First-principles data

Calculations on Mo₆InSi [P4/mmm, No. 123] with PBEsol yield a single-crystal elastic constant C33 of 295.0 GPa, a single-crystal elastic constant C44 of 112.4 GPa, a ν_VRH of 0.382, a polycrystalline longitudinal elastic wave velocity vl of 5.711 km s⁻¹, a vt (polycrystal) of 2.495 km s⁻¹ and an elastic-constant Debye temperature TD of 337.3 K.

With r²SCAN, we obtain for La₃Au₃Al₄Ga₂ [Cm, No. 8] (+5.4% [001]/[010] shear strain) an average nearest-neighbour interatomic distance of 2.728 Å, a minimum first-shell coordination distance d_min of Al of 2.569 Å and a largest Al–ligand distance in the first coordination shell of 2.923 Å.

Calculations on K₂NbVS₄ [P6̄m2, No. 187] with PBEsol yield a GH of 50.22 GPa, an E_VRH of 123.7 GPa, a single-crystal elastic constant C11 of 143.2 GPa, a single-crystal elastic constant C12 of 48.91 GPa and a single-crystal elastic constant C13 of 33.74 GPa.

With HISS, we obtain for COTe [R3m] an average electron effective mass of 1.07 mₑ.

Calculations on Ca₂CuGe₂ [C2/m, No. 12] with PET-OMat-S (machine-learned potential) yield a GH of 36.87 GPa, an E_VRH of 90.19 GPa, a ν_VRH of 0.223, a polycrystalline longitudinal elastic wave velocity vl of 4.828 km s⁻¹, a vt (polycrystal) of 2.882 km s⁻¹ and an elastic-constant Debye temperature TD of 340.9 K.

Calculations on KNaSr₂Cl₆ [R3, No. 146] (ε_[112̄0] = +2.25%, uniaxial) with HSE06 yield an average transverse strain of -0.820 %.

Calculations on ordered Ba₀.₅Sr₀.₅Pb₂ [P2/m, No. 10] with PBEsol yield a formation energy per atom of -0.45 eV atom⁻¹.

Calculations on PtCu₅Al₄ [P3m1, No. 156] ((0001)-plane biaxial strain: -2.4%) with r²SCAN yield a D(E) averaged from about 0.2 eV below to about 0.2 eV above EF of 0.287 states/eV per atom, an energy difference ΔE with respect to the unstrained lattice of 14.70 meV atom⁻¹ and a mean biaxial stress (tension positive) of -7.509 GPa.

Calculations on iodine azide (N₃I) [Cmc2₁, No. 36] (4 GPa) with HSE06+D3 yield an atomic volume of 17.1 Å³/atom.

Calculations on ordered WGe₀.₇₅Si₁.₂₅ [Cm, No. 8] with r²SCAN yield a formation energy per atom of -0.12 eV atom⁻¹.

With r²SCAN, we obtain for Bi₅As₄Te [Immm, No. 71] an atomic volume of 28.4 Å³/atom.

With MACE-MPA-0+D3(BJ) (machine-learned potential), we obtain for CaBiSe₂Br [C2/m, No. 12] ((001)-plane biaxial strain: -1.5%) an atomic volume of 28.7 Å³/atom.

With PBEsol, we obtain for cubic Ba2BiTaO6 [Fm-3m] (at 5 GPa) an average electron effective mass of 0.75 mₑ.

With SevenNet-l3i5 (machine-learned potential), we obtain for Zr₅In₂Sn [I4/mmm, No. 139] a GH of 28.05 GPa, an E_VRH of 76.71 GPa, a single-crystal elastic constant C11 of 122.3 GPa, a single-crystal elastic constant C12 of 86.03 GPa, a single-crystal elastic constant C13 of 83.03 GPa and a single-crystal elastic constant C33 of 120.8 GPa.

With PBEsol, we obtain for Hf₃Cr₂C₂N₃ [R3m, No. 160] a magnetization M of 0.41 μB/atom.

Calculations on C20H28F2O4 [P21/c] with r²SCAN+D3(BJ) yield a GH of 5.76 GPa, an E_VRH of 14.77 GPa and a ν_VRH of 0.281.

With M06-SX, we obtain for AsI₂ [P1̄, No. 2] a calculated direct band gap of 2.431 eV.

Calculations on BiV2F9 [P321] with PBEsol yield a D(E) averaged from about 0.4 eV below to about 0.4 eV above EF of 0.456 states/eV per atom, a spin polarization near the Fermi level of 100 % and a maximum site-projected spin moment of 1.859 Bohr magnetons.

With MACE-MPA-0 (machine-learned potential), we obtain for Ba₂Pt₂Au₂BiAsP₂ [P4mm, No. 99] a formation energy per atom of -0.69 eV atom⁻¹.

Calculations on WTa₂Se₆ [P6̄m2, No. 187] with TM (remark: doubtful: it includes the strain energy of another functional's geometry) yield a formation energy per atom of -0.75 eV atom⁻¹.

With PBEsol, we obtain for BaFBr [P4/nmm] (on the lattice of BaFCl) an average electron effective mass of 0.48 mₑ.

With PBEsol, we obtain for Cs₄Pd₂Te₃Se [C2/m, No. 12] (Cm-ordered, unlike-pair fraction 0%) a bulk modulus B of 24 GPa.

With PBEsol, we obtain for Nb₂MoWPt₂Al₁₀ [Fmm2, No. 42] (10 GPa) a D(E) averaged from about 0.4 eV below to about 0.4 eV above EF of 0.423 states/eV per atom.

Calculations on ZrIr₂Si₂ [I4/mmm, No. 139] with HSE06 (remark: doubtful: it includes the strain energy of another functional's geometry) yield a formation energy per atom of -1.11 eV atom⁻¹.